Task: estimate the r2SCAN result for PdAlSi (space group F-43m, no. 216).
Answer: mean atomic volume 16.1 A^3/atom